{"compound": "O in hcp Ru at the symmetric tilt grain boundary with boundary plane (10-11) and rotation axis [1-210]", "system": "replacing Ru at the most open boundary site, coverage of one solute atom per 0.66 nm²", "method": "DFT (r2SCAN)", "remark": "this method missed its lab check; the solute relaxes over 1 Å off that site", "energy change on moving the solute from an interstitial site in bulk Ru to the segregation site [eV]": 0.24}
{"compound": "interfacial C in the Ru(0001)/Ti-TiN(111) coincidence interface (Ti-terminated TiN)", "system": "one impurity atom per 1.01 nm², near-coincidence match of 16:13 surface cells, in-plane rotation 13.9°, misfit accommodated by straining TiN 0.3% and 0.3%", "method": "DFT-PBEsol", "remark": "not checked against measurements; an idealized interface, with no sites tried inside the TiN", "segregation energy at the most stable site, relative to an interstitial site in bulk Ru (negative = favorable segregation) [eV]": -1.97}